## tetragonal Pd₂₁Rh₃Ac₈ [No. 123]
r2SCAN results
volume: 19.6 Å³ per atom